Simulation summary

Task: estimate the DFT (r2SCAN) result for the (11-20) surface of LuGaO3 (space group R3c) (5.4 Å film).
Answer: E_vac − E_VBM 6.59 eV

Task: estimate the DFT (PBE) result for a (11-20)-oriented surface of rhombohedral lithium niobate (space group R3c, #161) (film 10.3 angstroms in thickness).
Answer: E_vac − E_VBM 7.04 eV

Task: estimate the DFT (PBEsol) result for a (11-20)-oriented surface of In5PAs4 (space group R3m, #160) (film 8.6 angstroms in thickness).
Answer: E_vac − E_VBM 4.98 eV

Q: What does DFT (r2SCAN) give for a (010)-oriented surface of InAl2AsBi2 (space group Cm, #8) (film 4.5 angstroms in thickness)?
A: The E_vac − E_VBM is 4.99 eV.

Task: estimate the HSE06@PBE result for a two-dimensional structure of ZrCl2 (zirconium dichloride).
Answer: E_vac − E_VBM 4.01 eV

Task: estimate the DFT (PBEsol) result for a (010)-oriented surface of CoP2 (cobalt diphosphide) (space group P2_1/c, #14) (film 11.1 angstroms in thickness).
Answer: E_vac − E_VBM 5.01 eV

Q: What does DFT (PBEsol) give for the (001) surface of rock-salt LiCl (space group Fm-3m) (5.1 Å film)?
A: The E_vac − E_VBM is 7.13 eV.

Q: What does DFT (PBEsol) give for a two-dimensional structure of Al5Ga3Te4Se4 (remark: doubtful)?
A: The E_vac − E_VBM is 5.14 eV.